isolated system of one neutral bromine atom and one neutral niobium atom, spin-polarized (unrestricted), lowest state found | scalar-relativistic CCSD(T) (remark: unlike r2SCAN's) | net number of unpaired electrons at 1.3 Å 2 | net number of unpaired electrons at 1.4 Å 2 | net number of unpaired electrons at 1.5 Å 2 | net number of unpaired electrons at 1.6 Å 2
Gd in place of Hf paired with a vacancy of O at the 180° domain wall on (010) in polar orthorhombic (Pca21) Hf0.5Zr0.5O2, with the tetragonal pattern reversed and the polar layers in register, which is locally Pbca, cations ordered in planes that alternate along c, charge +1, defect at (0, 0, 0) and (0.25, -0.25, -0.25) of the non-polar parent's cell, 3-fold O site, one defect per 53 Å² of wall, wall moving with oxygen crossing the cation plane | r²SCAN on r²SCAN+rVV10 geometries (remark: not checked against measurements) | energy barrier for moving the defect-free domain wall over the same wall area 0.774 eV
P in place of one Ti atom 5.1 Å below the Si/Ti-terminated Ti5Si3(0001) surface, P relaxes off the site | RPBE on rescaled rev-vdW-DF2 geometries (remark: the same calculation in rev-vdW-DF2 missed its lab check on pure metals) | P-on-Ti defect formation energy E_f (chemical potentials: gas-phase PH3 − 3/2 H2 for P, elemental solid for Ti) 1.36 eV
α-cristobalite SiO2(101) surface with 4.9 single silanol groups per nm², Ga atom (bonded to 3 C, and to O of the surface) of intact adsorbed GaEt3, coverage = 0.61/nm2 | HSE06 ΔSCF on r²SCAN+rVV10 geometries (remark: its lab check passed, but had no case like this; its calibration, in a metal, may not carry over) | Ga 2p3/2 core-electron binding energy (CEBE) from the adsorbate-free substrate's vacuum level on a scale anchored to one measured line 1121.63 eV
amorphous mixed oxide of indium, gallium and zinc in the atomic proportions 10:1:1, O atom (bonded to 3 In at 2.06 to 2.11 Å) (the lower in coupling of 2 such), non-defective cell, melt-quench realization 1 | DFT (r2SCAN) (remark: such values missed their lab check; a learned potential made the glass) | NQCC C_Q for ¹⁷O 5.17 MHz | η (EFG) 0.36
Mo substituting for Si at the metastable form of the coincidence interface of tetragonal MoSi2(110) with O-terminated α-quartz SiO2(0001), SiO2 strained 4.4% and 4% to fit a 9:7 surface-cell match at 19°, antisite density one per 1.59 nm² | DFT (r2SCAN) (remark: this method missed its lab check; an idealized interface, with no sites tried inside the SiO2; the partner has distorted; the clean interface may be only metastable; the host has moments that may be an artifact; the conductor would break within itself first; the fracture surfaces are metastable; the bare oxygen-rich face may have a lower form) | Rice–Wang change in the work of separation per antisite atom on the MoSi2 fracture surface (negative if embrittling) -0.06 eV | change in the ideal work of separation per unit area, antisite on the MoSi2 fracture surface -0.01 J m⁻²
the reaction Rh(CH2CHCH2)* → Rh* + CH2CHCH2* on Si-terminated MnP-type RhSi(011) (axes b < a < c) | harmonic transition-state theory on r²SCAN+rVV10//rev-vdW-DF2 (remark: the same calculation in rev-vdW-DF2 missed its lab check on barriers; no saddle was found on the path) | log10 of the forward rate coefficient in s⁻¹ at 200 °C 0.7 | log10 of the forward rate coefficient in s⁻¹ at 300 °C 2.9 | log10 of the forward rate coefficient in s⁻¹ at 400 °C 4.4 | log₁₀(k_−1/s⁻¹), reverse step, per site with θ = 1 for each reacting adsorbate, T = 300 °C 10.5
α-Al2O3, oxygen vacancy next to carbon at the oxygen position (VO–CO), spin-1/2 center with charge -1 and roughly C1 symmetry | DD-PBE0 on HSE06 geometries | net spin magnetization summed over all Al sites 0.58 electrons | net spin magnetization summed over all C sites 0.19 electrons | net spin magnetization summed over all O sites 0.22 electrons
clean (110) surface of NiAl, I atom (bonded to Ti, and to Al of the surface; one of 2 alike) of intact adsorbed TiI4, coverage = 1.08/nm2 | RPBE ΔSCF on r²SCAN+rVV10 geometries (remark: not checked against measurements; at best metastable, as a reacted form is lower) | core-level I 3d5/2 binding-energy shift (relative to I bonded to Ti in gaseous titanium tetraiodide, after adding the adsorbate-free surface's work function) -1.99 eV
the reactant complex of the gas-phase ligand exchange Ti(N(CH3)2)4 + Al(CH3)3 → Ti(N(CH3)2)3(CH3) + Al(N(CH3)2)(CH3)2, singlet | r²SCAN-D4//ωB97X-D3(BJ) (remark: not checked against measurements) | relative enthalpy ΔH at 298 K (isolated reactants taken as zero) -95.6 kJ/mol
amorphous In-Ga-O with In:Ga = 1:2, Ga atom (neighbours O at 1.86, 1.87, 1.88, 1.94 and 2.35 Å; nearest metal Ga at 3.10 Å; 2.8 Å from the defect) at interstitial H (charge 0; as H on metal; nearest metals Ga at 2.0 Å, Ga at 2.7 Å, Ga at 2.8 Å, Ga at 3.0 Å and Ga at 3.1 Å) | LAK on r²SCAN geometries (remark: a learned potential made the glass; this form is never the stable one in HSE06) | spin-up minus spin-down s-electron count in the atomic PAW sphere -0.001 electrons | np↑ − np↓ within the atomic PAW sphere -0.002 electrons | nd↑ − nd↓ in the atom's PAW sphere -0.001 electrons
dissociative attachment process e + RuBr(CO)3 → Br + Ru(CO)3⁻ in the gas phase | B2GP-PLYP-D3(BJ)//ωB97X-D3(BJ) (remark: not checked against measurements) | 0 K thermochemical threshold energy 0.81 eV
gas-phase reaction e + SiHClI2 → SiHI2 + Cl⁺ + 2e | CCSD(T)//ωB97X-D3(BJ) (remark: not checked against measurements) | 0 K thermochemical threshold energy 17.34 eV
polar orthorhombic (space group No. 29) HfO2 with Si on 6.25% of cation sites, the dopants arranged to fill adjacent cation planes normal to c in turn, relaxed lattice, Hf30Si2O64 simulation cell | r²SCAN+rVV10 (remark: not checked against measurements) | calculated band gap (counting any defect levels) 4.9 eV
pristine Al(111), In atom (in C2H6In; bonded to 2 C, and to 2 Al of the surface) of reacted InMe3 (split into C2H6In (on Al) and CH3 (on Al)), coverage = 0.91/nm2 | RPBE ΔSCF on r²SCAN+rVV10 geometries (remark: not checked against measurements; other products may be lower) | core-level In 3d5/2 binding-energy shift (relative to In bonded to 3 C in gaseous InMe3, after adding the adsorbate-free surface's work function) -2.62 eV
amorphous mixed oxide of indium, gallium and zinc in the atomic proportions 3:1:1, O atom (bonded to 2 In and 1 Ga; 3.11 Å from the defect) at interstitial H (charge -1; as H on metal; nearest metals In at 2.0 Å, In at 2.0 Å, In at 2.8 Å, In at 2.9 Å and In at 3.0 Å) | HSE06 on r²SCAN geometries (remark: such values missed their lab check; a learned potential made the glass; usually not the lowest form at this charge; includes a lasting rearrangement of the glass) | NQCC C_Q for ¹⁷O 5.28 MHz
reaction Pt(cyclo[CH2CH2CHCHCH2CHCHCH])(CH3)2* → Pt(CH3)2* + cyclo[CH2CH2CHCHCH2CHCHCH]* on Si-terminated PtSi(011) (axes b < a < c) | rev-vdW-DF2 (remark: this method puts whole depositions too far uphill; a pose with a barely broken bond is lower; the surface itself rearranges) | ΔEr (each adsorbed species calculated separately) -0.88 eV
unsupported 8-cation-layer HfO2 (110) slab cleaved from the monoclinic P21/c phase, with 1 adsorbed HF per face in a 38 Å² surface unit cell | r²SCAN+rVV10 (remark: not checked against measurements; sensitive to the arrangement of H; the k-mesh can miss a band edge) | electron affinity measured from the bulk EC to the mean of the two surface vacuum levels 3.20 eV
4H-SiC (P63mc), interstitial C, net spin 1 μB at charge -1 and 0 μB at charge -2 | DD-r²SCAN (remark: such values missed their lab check) | vertical transition energy for radiative electron capture, initial charge state -1 0.13 eV | vertical optical ionization energy, electron to the conduction band, initial charge state -2 1.07 eV | Eem^vert (h⁺ capture, initial q = -2) 2.43 eV | vertical photoionisation energy for hole release from charge state -1 3.37 eV
wurtzite GaN (P63mc), Cd on Ga's site next to Si on Ga's site, net spin 1 μB at charge +1 and 0 μB at charge 0 | HSE06 + one-dimensional multiphonon theory (remark: such values missed their lab check badly, and real capture can be far faster) | hole trapping cross-section at 300 K, direct multiphonon mechanism, trap charge 0 before capture 1.8e-16 cm² | hole trapping cross-section at 150 K, direct multiphonon mechanism, trap charge 0 before capture 2.2e-16 cm² | hole trapping cross-section at 450 K, direct multiphonon mechanism, trap charge 0 before capture 1.7e-16 cm² | Cp (300 K, direct multiphonon capture, defect charge q = 0 before capture) 1.8e-09 cm³/s | thermal activation energy of σp near 300 K, hole capture by the defect in charge state 0 0.00 eV
Ru(CH2CHCHCH2)(PhEt) adsorbed on Ru(0001) precovered with 7.5 H per nm², 1.59 nm² cell, PhEt: ethylbenzene | RPBE//rev-vdW-DF2 (remark: the same calculation in rev-vdW-DF2 missed its lab check on clean surfaces) | binding energy to the surface (negative if bound) -0.24 eV | E_ads − E_ads(clean surface), positive if weaker 0.16 eV
bare Mo(110), Mo(C6H6)2 adsorbed on a full inhibitor layer of bis(dimethylamino)dimethylsilane (bound by SiMe2(NMe2)2 → SiC6H17N2* + ½ H2; 2.0 per nm²), 1.54 nm² cell, gas at 10 Pa | transition-state theory on optB88-vdW//r²SCAN+rVV10 (remark: not checked against measurements; a structure isn't fully relaxed; with estimated vibrations) | base-10 logarithm of the equilibrium fractional coverage of the intact adsorbate at 250 °C, without reactions -5.6
second intermediate in the aqueous cleavage of the Si-N bond of Si(OH)3-NH2 (a cluster model of silicon nitride) by acid hydrolysis with H3O⁺, 4 further explicit waters, etchant at 1 mol/L, associative path; at this point: adduct | B3LYP-D4/C-PCM | length of the Si–N bond to the leaving group 1.964 Å
the gas-phase silylation MoCp(CO)2(NO) + SiH4 → Mo(SiH3)(CO)2(NO) + CpH | transition-state theory with Eckart tunneling on r²SCAN-D4//ωB97X-D3(BJ) (remark: not checked against measurements) | log10 of the bimolecular rate constant in cm³/(molecule·s) at 100 °C (high-pressure limit) -45.6 | log10 of the bimolecular rate constant in cm³/(molecule·s) at 200 °C (high-pressure limit) -38.7 | log10 of the bimolecular rate constant in cm³/(molecule·s) at 300 °C (high-pressure limit) -34.3 | log10 of the bimolecular rate constant in cm³/(molecule·s) at 400 °C (high-pressure limit) -31.1
solution equilibrium Cl^- + [Au(H2O)4]^3+ <=> [AuCl(H2O)3]^2+ + H2O with water as the solvent | ωB97M-V/SMD//B3LYP-D4 with no outer waters (remark: this method missed its lab check; the method's mean absolute error on like measurements is 8.1 log units) | common logarithm of the equilibrium binding constant at 25 °C 27.2 | ΔrG° at 25 °C -155.5 kJ/mol
reaction Ir(cyclo[CCH2CH2CHCHCH2CH2CH])(MeCp)* → Ir(MeCp)* + cyclo[CCH2CH2CHCHCH2CH2CH]* on Ir(111) | RPBE//rev-vdW-DF2 (remark: this method puts whole depositions too far uphill) | ΔEr (each adsorbed species calculated separately) -0.41 eV
w-CoO(0001) with a bridging OH density of 5.7 × 10¹⁴ cm⁻² (Co native oxide model), reaction RuCp2 → C10H9Ru* + H* (by C-H scission, and then H2O leaves to the gas, taking the surface's OH with it; RuCp2 = bis(cyclopentadienyl)ruthenium), 1.40 nm² of surface per supercell | optB88-vdW//r²SCAN+rVV10 (remark: r2SCAN+rVV10 missed its lab check on barriers; a higher saddle may lie on the way; an unconfirmed saddle; this method nearly closes the oxide's gap) | activation barrier from the adsorbed state 0.74 eV | saddle-point energy relative to the isolated reactants -0.03 eV
amorphous In2O3, In atom (bonded to 6 O; 3.66 Å from the defect) at an O vacancy holding one H (charge -1; as H on metal; the missing O was bonded to 3 In; nearest metals In at 1.4 Å, In at 1.9 Å, In at 2.3 Å, In at 3.1 Å and In at 3.8 Å) | DFT (r2SCAN) (remark: such values missed their lab check, which had only other elements; a learned potential made the glass; metals trap two of the electrons, and in HSE06 such forms are almost never as stable as charge +1; the sign means little, as η is near 1) | C_Q (e²qQ/h) of ¹¹⁵In 118 MHz | η (EFG) 0.98
isolated slab with 12 metal-atom layers built from bulk ferroelectric Pca21 Hf0.5Zr0.5O2 in the (001) orientation, polarization axis c, Hf/Zr/Hf/Zr plane sequence, bare slab, positive and negative faces refer to the as-cut polarization | r²SCAN+rVV10 (remark: not checked against measurements; the film left that phase as it relaxed, and what it became depends on the search) | mean cation–anion bond length in cation layer 7 (numbered from the positively polarized face) 2.134 Å | mean cation–anion bond length in cation layer 8 (numbered from the positively polarized face) 2.133 Å | mean cation–anion bond length in cation layer 9 (numbered from the positively polarized face) 2.130 Å | mean cation–anion bond length in cation layer 10 (numbered from the positively polarized face) 2.128 Å | mean cation–anion bond length in cation layer 11 (numbered from the positively polarized face) 2.120 Å | mean cation–anion bond length in cation layer 12 (numbered from the positively polarized face) 2.056 Å
gaseous LaCl2(NCO), name: dichloro(isocyanato)lanthanum | binary-encounter-Bethe (BEB) theory on Hartree-Fock orbitals with an ωB97M-V threshold (remark: not checked against measurements; Hartree-Fock's electronic state may differ from DFT's) | maximum total electron ionization cross section σ_max 14.8 Å² | energy of the electron-impact ionisation cross-section maximum 77 eV
gaseous MoOFCl⁺, cation of: chlorofluorooxomolybdenum | ωB97M-V//ωB97X-D3(BJ) | multiplicity of the most stable spin state 2
InGaZnO4 with an amorphous structure, O atom (bonded to 2 In and 2 Zn; 2.60 Å from the defect) at interstitial H (charge -1; as a hydroxyl; nearest metals Ga at 2.3 Å, In at 2.8 Å, In at 2.9 Å, In at 3.2 Å and In at 3.3 Å) | DFT (r2SCAN) (remark: such values missed their lab check; a learned potential made the glass; it may ionize in a larger cell; metals trap two of the electrons, and in HSE06 such forms are almost never as stable as charge +1) | NQCC C_Q for ¹⁷O -1.38 MHz | η (EFG) 0.34